Computed values

Bi3InS6 (R3m)
functional: r2SCAN+rVV10
mean on-site force constant Φ$_{ii}$ of Bi: 105 N/m
mean on-site force constant Φ$_{ii}$ of In: 103 N/m
mean on-site force constant Φ$_{ii}$ of S: 85 N/m

scheelite-type LaAsO$_4$, at 600 K
functional: r2SCAN
cubic anharmonic force as a percentage of the harmonic force at classical thermal displacements: 21
Γ$_{4ph}$ as a percentage of Γ$_{total}$ for heat-carrying phonons: 7
percentage of κ$_{lat}$ carried by phonon coherences: 12